Computed values

Formula  Symmetry  Method  Remark  Energy of mixing from AgHgPS4 and AgHgPSe4 in the Pc structure [meV/atom]
triclinic ordered AgHgPSe2.5S1.5  P1, no. 1  PBEsol+D3(BJ)  doubtful: it includes the strain energy of another functional's geometry  3.245